First-principles data

Within SOGGA, a (001) film of TiPdP (about 11 Å thick (on the ordered crystal's own axes)) is found to have an electronic DOS in a window of about ±0.2 eV centered on the Fermi energy of 0.920 states/eV per atom.

Within r2SCAN, monoclinic Pt2AsN3 (space group #4) (remark: doubtful: it includes the strain energy of another functional's geometry) is found to have a mixing energy relative to PtN2 and PtAs2 in the Pa-3 structure of 307.3 meV per atom.

Ca3Ag3As2Sb (space group P31m) was studied in TM, where its theoretical energy gap between occupied and unoccupied states equals 0.093 eV.

Within GAM, orthorhombic NaAg3ZrSe2S2 (space group #35) is found to have a volume of 29.0 Å³/atom.

Within r²SCAN+SOC, Ti on the Zr site (site 1 of 3) in trigonal HfZr3Sn2N2 (space group #156) (1 in 12) (remark: doubtful) is found to have an electronic DOS in a window of about ±0.4 eV centered on the Fermi energy of 0.470 states/eV per atom.

Within r2SCAN, the (010) face of orthorhombic Ca2GaSi (space group #38) (4.4 Å film) is found to have a work function of 2.06 eV.

Within MACE-MPA-0 (machine-learned potential), orthorhombic BaMg2S3 (space group #71) is found to have a volume of 23.7 Å³/atom.

The (11-20) face of hexagonal ScZrSnC (space group #186) (8.3 Å film) was studied in EV93, where its work function equals 2.91 eV.

monoclinic NbCr2Se2S4 (space group #8) was studied in r²SCAN+rVV10, where its average distance from Se to its 3 nearest neighbors equals 2.519 Å and its average distance from S to its 3 nearest neighbors equals 2.411 Å.

Within r2SCAN, rhombohedral Cu4Al3 (space group #146) is found to have a volume of 12.8 Å³/atom.

The (001) face of cubic Mo (space group #223) (3.1 Å film) was studied in HSE06 (remark: doubtful: it includes the strain energy of another functional's geometry), where its specific surface energy equals 3.10 J m-2. As measured, Mo (phase not stated) has a mean surface energy of 2.63 J/m² (at melting point, in vacuum, zero creep).

cubic WMn2 (space group #227) was studied in optB86b-vdW, where its electronic DOS in a window of about ±0.4 eV centered on the Fermi energy equals 1.306 states/eV per atom.

The (111) face of cubic La2NiGa6 (space group #225) (20.4 Å film) was studied in r²SCAN+rVV10, where its electronic DOS in a window of about ±0.2 eV centered on the Fermi energy equals 0.377 states/eV per atom.

Within evGW@r²SCAN, rhombohedral KNaBeGeCl6 (space group #146) is found to have a theoretical energy band gap of 7.20 eV.

The (11-20) face of rhombohedral B4PAs2Sb (space group #160) (6.8 Å film) was studied in MVS, where its ionization potential equals 5.48 eV.

Within PBEsol, B on the P site in cubic BaIrP (space group #198) (1 in 8) is found to have an electronic DOS in a window of about ±0.4 eV centered on the Fermi energy of 0.441 states/eV per atom.